Computed values

Rb3KLi2Y2(O2)F10 in C2/c, (11-1) surface; r2SCAN+rVV10; surface energy per unit area 0.47 J m⁻²
(001) Tc4WSi3 surface in No. 140; r²SCAN; surface energy per unit area 2.26 J m⁻²
(121) Sn2ZnBeAs4 surface in No. 82; r²SCAN; surface energy per unit area 0.78 J m⁻²
(70-2) Pt2P2HS2Cl surface in No. 7; r²SCAN (remark: may be polar); surface energy per unit area 0.61 J m⁻²